Q: What does ωB97M-V//r2SCAN+rVV10 give for triethylaluminium adsorbed on a full inhibitor layer of (dimethylamino)trimethylsilane (bound by SiMe3(NMe2) + H* → SiC3H9* + C2H7N; 0.7 per nm²) on methylated amorphous SiO₂ with 2.8 × 10¹⁴ Si-CH₃/cm² and 1.4 × 10¹⁴ OH/cm² (SiOCH model) (cell footprint 1.45 nm²) (remark: not checked against measurements; one patch of a glass that a learned potential made; the slab may have a lower form)?
A: The energy of molecular adsorption, with negative values meaning bound is -0.91 eV.